DFT results

- GaCrGeS$_{5}$ (P-1): r2SCAN+rVV10 formation enthalpy -0.69 eV atom⁻¹
- Sr2TiSiO6 (P212121): r2SCAN meta-GGA formation enthalpy -3.30 eV atom⁻¹
- Rh$_{2}$Si$_{2}$Se (P-3m1): r2SCAN+rVV10 formation enthalpy -0.53 eV atom⁻¹
- Lu$_{2}$ZnO$_{4}$ (Pnma): r2SCAN meta-GGA formation enthalpy -3.14 eV atom⁻¹
- YMo (P4/nmm): r2SCAN meta-GGA formation enthalpy 0.13 eV atom⁻¹
- CuCo$_{3}$O$_{4}$ (I-42m): r2SCAN+U formation enthalpy -1.05 eV atom⁻¹
- MnCoAsF (R-3m): r2SCAN+rVV10 formation enthalpy -0.98 eV atom⁻¹
- Ba2InCrN4 (C2/m): r2SCAN meta-GGA formation enthalpy -0.69 eV atom⁻¹
- PtInGaSe5 (C2/c), no spin: r2SCAN+rVV10 formation enthalpy -0.55 eV atom⁻¹
- Si$_{3}$BP$_{5}$ (C222): r2SCAN+rVV10 formation enthalpy -0.14 eV atom⁻¹
- MoO (P-1): r2SCAN meta-GGA formation enthalpy -1.51 eV atom⁻¹
- GaRhF$_{6}$ (P2$_{1}$/c): r2SCAN meta-GGA formation enthalpy -2.32 eV atom⁻¹